When a Zn atom (bonded to 4 O; 3.88 Å from the defect) at an O vacancy (charge +2; the missing O was bonded to 2 In and 1 Ga; nearest metals In at 2.1 Å, In at 2.3 Å, Ga at 2.7 Å, Ga at 3.3 Å and Ga at 3.9 Å) in amorphous InGaZnO4 of low density (4.75 g/cm³) is calculated with DFT (r2SCAN) (remark: not checked against measurements; a learned potential made the glass; without the cell's charged background, about 0.2 eV higher per unit of positive charge; with the core hole its sign may differ), the initial-state ΔBE(Zn 1s) vs. the Zn mean in the defect-free film is 0.39 eV and the initial-state chemical shift of the Zn 1s XPS binding energy from the same atom's defect-free value is -0.02 eV.